Cd1 Na1 S2 Tl1 (space group C2/m); GGA-PBEsol; calculated band gap: 1.1 eV
As1 Ba2 O6 Y1 (space group Fm-3m); HSE; calculated band gap: 5.3 eV
La2 Rb1 Se4 Tl1 (space group P-6m2); PBEsol+SOC; calculated band gap: 1.9 eV
ordered Ge0.625Si0.375 (space group Cm), under biaxial strain of +2% in the (010) plane; HSE; calculated band gap: 0.9 eV